trigonal titanium dibromide in P-3m1 (T/K = 300) was studied in r2SCAN+U+rVV10, where its cubic forces at classical thermal displacements percent of harmonic equals 22, its four phonon percent of heat carrying phonons scattering equals 11 and its tunnelling percent of conductivity equals 1.

Within DFT-r2SCAN, orthorhombic Ca3NbN3 in Cmcm (remark: without LO-TO splitting) is found to have a highest zone-center phonon frequency of 772 cm-1.

CaCoOS in P63mc was studied in DFT-r2SCAN, where its vibrational free energy (50 K) equals 48 meV/atom, its vibrational free energy (100 K) equals 46 meV/atom, its vibrational free energy (200 K) equals 34 meV/atom, its vibrational free energy (298 K) equals 12 meV/atom, its vibrational free energy (600 K) equals -93 meV/atom and its vibrational free energy (1000 K) equals -291 meV/atom.

Within r2SCAN+rVV10 and r2SCAN, tetragonal Cu2InGaTe4 in I-4 is found to have a mean electronic permittivity of 11.56.